* rhombohedral ordered ZnS0.6Se0.4 (R3m), (11-20) surface, 7.7 Å film: DFT-PBEsol average nearest-neighbour interatomic distance 2.302 Å, vertical distance between the film's topmost and bottommost nuclei 6.507 Å, closest atom–atom distance 2.237 Å